TiCu₅Ga₂ (No. 123) / r2SCAN meta-GGA / ⟨q_Bader⟩(Ti) 1.34 e / ⟨q_Bader⟩(Cu) -0.26 e / ⟨q_Bader⟩(Ga) -0.02 e